Calculations on a C atom (bonded to 2 H and O, and to O of the surface) of intact adsorbed HCHO on hydroxylated monoclinic HfO$_2$($\bar{1}$11) surface (2.3 terminal OH/nm², 2.3 bridging OH/nm²) (at a coverage of 0.76/nm²) with r²SCAN ΔSCF on r²SCAN+rVV10 geometries (remark: not checked against measurements; a bond of the surface opens) yield a ΔE$_B$(C 1s) relative to gaseous HCHO (reference C bound to 2 H and O) of -2.20 eV, an initial-state term of the C 1s core-level shift versus C with 2 H and O neighbours in HCHO vapour of 0.09 eV and a ΔE$_{FS}$(C 1s) vs. C(2 H, O) in HCHO(g) of -2.29 eV.